DFT results

Crystal  Space group  Case  Functional  Result
trigonal intermetallic Al4Pb  P-3m1, trigonal  -  HSE  density of states within about 0.2 eV of the Fermi level 0.354 states/eV per atom
Li3Ga  Fm-3m  -  vdW-DF-cx  density of states within about 0.2 eV of the Fermi level 0.392 states/eV per atom; mean Fermi velocity 8.168 10⁵ m/s
TaAu5  P4/mmm  +0.75% uniaxial strain along [100]  LDA  density of states within about 0.2 eV of the Fermi level 0.462 states/eV per atom; energy relative to the unstrained cell 0.367 meV/atom; uniaxial stress, positive in tension 1.017 GPa
tetragonal intermetallic Fe5Pt4Mn  P4/mmm, tetragonal  -  HSE  density of states within about 0.2 eV of the Fermi level 0.395 states/eV per atom; spin polarisation near the Fermi level -50.18 %; largest spin moment on one atom 3.947 μB
Pt7Cu  Fm-3m  at 10 GPa  HSE  density of states within about 0.2 eV of the Fermi level 0.670 states/eV per atom
tetragonal titanium sulfide TiS2  P4_2/mnm, tetragonal  -  MS2  density of states within about 0.2 eV of the Fermi level 0.062 states/eV per atom
Co2B  P63/mmc  -  r²SCAN  density of states within about 0.2 eV of the Fermi level 0.385 states/eV per atom; spin polarisation near the Fermi level 5.05 %; shear modulus (Hill average) 116.8 GPa; Young's modulus (Hill average) 301.2 GPa; elastic constant C11 344.0 GPa; elastic constant C12 160.0 GPa
Ba3Mg3In2Ga  P-62m  +2% biaxial strain in the (11-20) plane  TM  density of states within about 0.2 eV of the Fermi level 0.946 states/eV per atom
hexagonal intermetallic CePt2Zn3  P6/mmm, hexagonal  -  WC  density of states within about 0.2 eV of the Fermi level 1.446 states/eV per atom; spin polarisation near the Fermi level 49.94 %; largest spin moment on one atom 0.435 μB
tetragonal nickel silver selenide Ni5AgSe  P4/mmm, tetragonal  lattice fixed to that of Pd5AgSe  optB88-vdW  density of states within about 0.2 eV of the Fermi level 1.715 states/eV per atom
trigonal S2 Se4 Ti1 W2  P3m1, trigonal  uniaxial strain ∥ [11-20]: -2.4%  LDA  density of states within about 0.2 eV of the Fermi level 0.236 states/eV per atom
orthorhombic scandium tantalum carbide ScTaC2  Pmmn, orthorhombic  uniaxial strain ∥ [100]: -1%  GGA-PBEsol  density of states within about 0.2 eV of the Fermi level 0.146 states/eV per atom; energy relative to the unstrained cell 1.666 meV/atom; uniaxial stress, positive in tension -4.492 GPa
tetragonal Al2 Se1 Te1 Zr2  P4mm, tetragonal  +2% (110) biaxial strain, out-of-plane dimension fixed  r²SCAN  density of states within about 0.2 eV of the Fermi level 0.658 states/eV per atom; energy relative to the unstrained cell 9.909 meV/atom; mean in-plane stress, positive in tension 3.344 GPa
trigonal barium lanthanum palladium phosphide BaLaPd2P2  P-3m1, trigonal  -3.6% (0001) biaxial strain, out-of-plane dimension fixed  HSE  density of states within about 0.2 eV of the Fermi level 0.176 states/eV per atom
rhombohedral C3 Si2  R3m, rhombohedral  -  rev-vdW-DF2  density of states within about 0.2 eV of the Fermi level 0.138 states/eV per atom
cubic palladium telluride PdTe  Fm-3m, cubic  -  r²SCAN  density of states within about 0.2 eV of the Fermi level 0.574 states/eV per atom; mean Fermi velocity 9.985 10⁵ m/s